When MoAlB MAB phase(001) [Cmcm, orthorhombic] (9.3 Å thick) is calculated with DFT-PBEsol, the avg. NN distance r_NN is 2.141 Å, the film thickness t from the outermost nuclear positions is 7.979 Å and the minimum distance between any two atoms is 1.749 Å.

When orthorhombic TiVGe2(100) [Imm2, orthorhombic] (8.0 Å thick) is calculated with DFT-PBEsol, the density of states N(E) averaged over approximately E_F ± 0.2 eV is 0.826 states/eV per atom.